| Compound | Space group | System | Functional | Remark | Substitution energy [eV] |
|---|---|---|---|---|---|
| Y6MoO12 | R-3 | La substituting for Y, 1 in 12 | DFT (PBEsol) | - | 0.6 |
| CrPd₃Au₂ intermetallic | P2/m, monoclinic | Pt_Pd (next to 6 Au, 2 Cr and 4 Pd), site fraction 1/12 | DFT-LDA | doubtful: it includes the strain energy of another functional's geometry | 0.1 |
| τ-manganese aluminum | - | Mg_Mn, site fraction 1/16 | r2SCAN meta-GGA | - | 1.2 |
| Pb4SSeTe2 | R-3m | As substituting for Se, 1 in 4 | DFT-LDA | doubtful | 1.2 |